compound, system, method, remark, 0 K thermochemical limit for the reaction [eV]
gas-phase dissociative electron attachment e⁻ + SiMe3(NMe2) → SiMe2(NMe2)⁻ + CH3, -, ωB97M-V//ωB97X-D3(BJ), not checked against measurements, 3.03
gas-phase dissociative electron attachment e⁻ + MoO2Cl(NMe2) → MoO2Cl⁻ + NMe2, -, r2SCAN-D4//ωB97X-D3(BJ), not checked against measurements; a ground state's spin is unsure, 1.30
the gas-phase ion-pair formation e⁻ + MoOBr2 → MoOBr⁺ + Br⁻ + e⁻, -, ωB97M-V//ωB97X-D3(BJ), not checked against measurements, 8.66
reaction HfF3(OH)(g) + e⁻ → HfF2(OH)⁺(g) + F(g) + 2e⁻, -, B2GP-PLYP-D3(BJ)//ωB97X-D3(BJ), not checked against measurements, 14.38
gas-phase dissociative electron attachment e⁻ + ZrCl4(NHMe2) → ZrCl3(NHMe2) + Cl⁻, -, B2GP-PLYP-D3(BJ)//ωB97X-D3(BJ), not checked against measurements, 1.28
gas-phase DEA pathway of TaCl5(OH2) with TaCl5⁻ as the ionic fragment and H2O as the neutral fragment, -, r2SCAN-D4//ωB97X-D3(BJ), not checked against measurements, -1.63
the gas-phase ion-pair formation e⁻ + As(OMe)2 → As(OMe)⁻ + OCH3⁺ (rearranged) + e⁻, -, PBE0-D3(BJ)//ωB97X-D3(BJ), not checked against measurements, 9.40
the gas-phase dissociative electron attachment e⁻ + CF3CH2 → CF3CH⁻ + H, "parent molecule: 2,2,2-trifluoroethyl radical", ωB97M-V//ωB97X-D3(BJ), not checked against measurements, 2.76
gas-phase dissociative ionization e⁻ + ZnEt(OSiH3) → Zn(OSiH3) + C2H5⁺ + 2 e⁻, -, PBE0-D3(BJ)//ωB97X-D3(BJ), not checked against measurements, 11.06
F⁻ formation via the gas-phase ion-pair process SeF + e → F⁻ + Se⁺ + e, -, r2SCAN-D4//ωB97X-D3(BJ), not checked against measurements, 9.98
the gas-phase dissociative electron attachment e⁻ + BF3(OH2) → BF3⁻ + H2O, -, r2SCAN-D4//ωB97X-D3(BJ), not checked against measurements, 0.74
the gas-phase dissociative electron attachment e⁻ + Rh(MeCp)(CO) → Rh(MeCp)⁻ + CO, -, r2SCAN-D4//ωB97X-D3(BJ), not checked against measurements; a ground state's spin is unsure, 1.66
gas-phase ion-pair formation e⁻ + RhCp(C2Me2)(CO) → RhCp(CO)⁻ + MeC≡CMe⁺ + e⁻, C2Me2: 2-butyne, PBE0-D3(BJ)//ωB97X-D3(BJ), not checked against measurements, 9.55
gas-phase dissociative ionization e⁻ + thd → (CH3)3CC(O)CHCO + tBu⁺ + 2 e⁻, "parent molecule: the neutral radical of the 2,2,6,6-tetramethyl-3,5-heptanedionato ligand", PBE0-D3(BJ)//ωB97X-D3(BJ), not checked against measurements, 7.57
gas-phase reaction e + Ru(CO)3(OH2) → CO⁺ + Ru(CO)2(OH2) + 2e, -, r2SCAN-D4//ωB97X-D3(BJ), not checked against measurements, 15.66
gas-phase dissociative ionization e⁻ + InMe2(OMe) → InMe(OMe)⁺ + CH3 + 2 e⁻, -, CCSD(T)//ωB97X-D3(BJ), not checked against measurements, 9.24
gas-phase dissociative electron attachment e⁻ + tBuNHNH2 → (CH3)2CNHNH2⁻ (as loosely held pieces) + CH3, parent molecule: tert-butylhydrazine, CCSD(T)//ωB97X-D3(BJ), not checked against measurements, 1.87
gas-phase dissociative electron attachment e⁻ + Ir(MeCp)(C2H4) → Ir(MeCp)⁻ + C2H4, -, B2GP-PLYP-D3(BJ)//ωB97X-D3(BJ), not checked against measurements, 2.14
the gas-phase ion-pair formation e⁻ + InF2Br → InF2⁺ + Br⁻ + e⁻, -, CCSD(T)//ωB97X-D3(BJ), not checked against measurements, 8.89
gas-phase dissociative electron attachment e⁻ + SiCpH3 → SiCpH2⁻ (rearranged) + H, -, PBE0-D3(BJ)//ωB97X-D3(BJ), not checked against measurements, 2.18
the gas-phase dissociative ionization e⁻ + IrCl(CO)2 → IrCl(CO)⁺ + CO + 2 e⁻, -, CCSD(T)//ωB97X-D3(BJ), not checked against measurements, 11.76
gas-phase dissociative ionization e⁻ + Re(NMe2) → Re + NMe2⁺ + 2 e⁻, -, B2GP-PLYP-D3(BJ)//ωB97X-D3(BJ), "not checked against measurements; a ground state's spin is unsure; the ion is taken intact, though it has a lower isomer", 11.14
the gas-phase dissociative electron attachment e⁻ + Co(CO)(NO)(PF3) → Co(NO)(PF3)⁻ + CO, -, B2GP-PLYP-D3(BJ)//ωB97X-D3(BJ), not checked against measurements, 0.10
gas-phase DEA reaction CF3COOH + e⁻ → CF2C(O)OH + F⁻, parent molecule: trifluoroacetic acid, r2SCAN-D4//ωB97X-D3(BJ), not checked against measurements, 1.53
reaction WOCl3(g) + e⁻ → WCl3⁺(g) + O⁻(g) + e⁻, -, ωB97M-V//ωB97X-D3(BJ), not checked against measurements; a ground state's spin is unsure, 13.70
the gas-phase dissociative electron attachment e⁻ + W(O)Me2 → WMe2 + O⁻, -, B2GP-PLYP-D3(BJ)//ωB97X-D3(BJ), not checked against measurements; a ground state's spin is unsure, 6.49
the gas-phase dissociative electron attachment e⁻ + InMe2(tBu) → InMe(tBu) + CH3⁻, -, ωB97M-V//ωB97X-D3(BJ), not checked against measurements, 2.62
the gas-phase dissociative electron attachment e⁻ + MoMe(CO) → MoMe⁻ + CO, -, r2SCAN-D4//ωB97X-D3(BJ), not checked against measurements, 0.75
gas-phase dissociative ionization e⁻ + PhPO3H2 → C6H6O2P (SMILES O=[P](O)c1ccccc1) + OH⁺ + 2 e⁻, parent molecule: phenylphosphonic acid, ωB97M-V//ωB97X-D3(BJ), not checked against measurements, 18.05
gas-phase ion-pair formation e⁻ + Ir(C5Me5)(CO) → Ir(CO)⁻ + C5Me5⁺ + e⁻, -, ωB97M-V//ωB97X-D3(BJ), not checked against measurements; far from the other functionals; a ground state's spin is unsure, 9.22
gas-phase dissociative electron attachment e⁻ + MoMeF → MoMe⁻ + F, -, B2GP-PLYP-D3(BJ)//ωB97X-D3(BJ), not checked against measurements; spin-contaminated, 4.72
ionizing collision of an electron with a free SnFBr molecule producing SnBr + F⁺ + 2e, -, ωB97M-V//ωB97X-D3(BJ), not checked against measurements, 22.45